| crystal | space group | case | theory | Bader charge of As (mean over 3 atoms 4.8 Å from the defect's centre) [e] |
|---|---|---|---|---|
| zinc-blende gallium monoarsenide | F-43m, No. 216 | Ga–Mg defect pair (Ga_As–Mg_Ga), in the q = +3 charge state | DFT (r2SCAN) | -0.64 |